TaWS₄ (P3̄m1, #164)
functional: LAK
density of states within about 0.4 eV of the Fermi level: 0.299 states/eV per atom

Mn3Sn (P63/mmc), Pb substituting for Sn, 16.7% Pb
functional: DFT-PBEsol
density of states within about 0.4 eV of the Fermi level: 1.102 states/eV per atom
spin polarisation near the Fermi level: 29.14 %
net spin moment of the cell: 29.83 μB
largest spin moment on one atom: 1.691 μB

ZrNiAl (P6̄2m, #189), Ga substitutional on Al (Ga_{Al}), 11.1% Ga
functional: MS2
density of states within about 0.4 eV of the Fermi level: 0.537 states/eV per atom

Si₄Ge₃C (P4̄3m, #215)
functional: DFT (LDA)
density of states within about 0.4 eV of the Fermi level: 0.084 states/eV per atom

cubic rhenium trioxide, Ta substitutional on Re (Ta_{Re}), 25% Ta
functional: MS2
density of states within about 0.4 eV of the Fermi level: 0.194 states/eV per atom

AuTl₂ (I4/mcm, #140), neutral C interstitial defect (Cᵢ), 24-atom cell
functional: DFT-r2SCAN
density of states within about 0.4 eV of the Fermi level: 0.394 states/eV per atom

FeSiAs (F4̄3m, #216), neutral antisite As on the Si sublattice (As_{Si}), 24-atom cell
functional: revTPSS
density of states within about 0.4 eV of the Fermi level: 0.603 states/eV per atom

NbWMo2S8 (Pmm2), neutral W-on-Mo antisite (site 2 of 2), 24-atom cell
functional: GFN1-xTB (tight binding)
density of states within about 0.4 eV of the Fermi level: 0.293 states/eV per atom

BaEuSi₄ (P3̄m1, #164), neutral missing Ba atom (V_{Ba}), 24-atom cell
functional: DFT-PBE
density of states within about 0.4 eV of the Fermi level: 0.836 states/eV per atom
spin polarisation near the Fermi level: 52.78 %
largest spin moment on one atom: 6.671 μB

Ga3Sn (Cm)
functional: DFT-r2SCAN
density of states within about 0.4 eV of the Fermi level: 0.245 states/eV per atom

TaNbN₂ (Pm, #6), neutral missing N atom (V_{N}) (next to 5 Ta), 24-atom cell
functional: revTPSS
density of states within about 0.4 eV of the Fermi level: 0.242 states/eV per atom

Nb₂WMoSe₈ (Pmm2, #25), neutral interstitial W (Wᵢ), 24-atom cell
functional: DFT (LDA)
density of states within about 0.4 eV of the Fermi level: 0.415 states/eV per atom

HgSiCSe, neutral antisite Se on the Si sublattice (Se_{Si}) in a sheet, under +1.5% of biaxial strain in its plane, 36-atom cell
functional: revPBE+D3(BJ)
density of states within about 0.4 eV of the Fermi level: 0.243 states/eV per atom

WAsI (Pm, #6), Nb substitutional on W (Nb_{W}) (next to 1 As, 5 I and 2 W), 12.5% Nb
functional: r2SCAN+D3(BJ)
remark: doubtful: a reported test of magnetic order or of stability may not show what is said of it
density of states within about 0.4 eV of the Fermi level: 0.384 states/eV per atom

Cd₂SSe (R3̄m, #166)
functional: DFT-PBE
remark: doubtful
density of states within about 0.4 eV of the Fermi level: 0.130 states/eV per atom

Fe4Co3Ni (I4/mmm), neutral Ni vacancy, 32-atom cell
functional: DFT-r2SCAN
density of states within about 0.4 eV of the Fermi level: 0.558 states/eV per atom
spin polarisation near the Fermi level: -52.22 %
net spin moment of the cell: 72.73 μB
largest spin moment on one atom: 3.126 μB

NiCu₉ (P6̄m2, #187), Ag substitutional on Cu (Ag_{Cu}) (site 1 of 5), 11.1% Ag
functional: WC
density of states within about 0.4 eV of the Fermi level: 0.471 states/eV per atom
net spin moment of the cell: 0.092 μB
largest spin moment on one atom: 0.107 μB

Li₃Mg₃Hg₂ (P6̄m2, #187), neutral antisite Mg on the Li sublattice (Mg_{Li}), 24-atom cell
functional: DFT-PBEsol
remark: doubtful
density of states within about 0.4 eV of the Fermi level: 0.327 states/eV per atom

A15 Mo₃Ir
functional: rSCAN
density of states within about 0.4 eV of the Fermi level: 1.049 states/eV per atom

LaIrSi₃ (I4mm, #107), neutral missing Ir atom (V_{Ir}), 25-atom cell
functional: DFT-r2SCAN
density of states within about 0.4 eV of the Fermi level: 0.322 states/eV per atom

Mo₄MnPtNi₂ (P4/mmm, #123)
functional: DFT-r2SCAN
density of states within about 0.4 eV of the Fermi level: 0.639 states/eV per atom

Ta₂WMoS₈ (Pmm2, #25)
functional: optB88-vdW
density of states within about 0.4 eV of the Fermi level: 0.414 states/eV per atom

In3AlN2P2 (Cmm2)
functional: DFT-PBE
remark: doubtful
density of states within about 0.4 eV of the Fermi level: 0.075 states/eV per atom

PtPdGe₂ (Pmn2₁, #31), neutral missing Pt atom (V_{Pt}), 32-atom cell
functional: DFT-r2SCAN
density of states within about 0.4 eV of the Fermi level: 0.282 states/eV per atom

beta-tin, Al on a lattice site (Al_{Sn}), 6.25% Al
functional: DFT-PBEsol
density of states within about 0.4 eV of the Fermi level: 0.475 states/eV per atom

V2CP MAX phase (P63/mmc), Cr substituting for V, 25% Cr
functional: DFT-PBEsol
density of states within about 0.4 eV of the Fermi level: 0.654 states/eV per atom

YAl2 (Fd-3m), Sn substituting for Al, 1 in 16
functional: revTPSS
density of states within about 0.4 eV of the Fermi level: 0.469 states/eV per atom

HfNbN₂ (P3m1, #156), neutral missing N atom (V_{N}), 36-atom cell
functional: DFT (LDA)
density of states within about 0.4 eV of the Fermi level: 0.375 states/eV per atom

TiWAl₆ (C2/m, #12)
functional: DFT-r2SCAN
density of states within about 0.4 eV of the Fermi level: 0.240 states/eV per atom

Zr4Co7Ge6 (Im-3m)
functional: DFT-PBEsol
density of states within about 0.4 eV of the Fermi level: 0.549 states/eV per atom

Zr₂TiN₃ (Immm, #71), O substitutional on N (O_{N}) (site 1 of 2), 6.67% O
functional: DFT (LDA)
density of states within about 0.4 eV of the Fermi level: 0.393 states/eV per atom

In₂AuSb₃ (Cm, #8)
functional: DFT-PBEsol
density of states within about 0.4 eV of the Fermi level: 0.476 states/eV per atom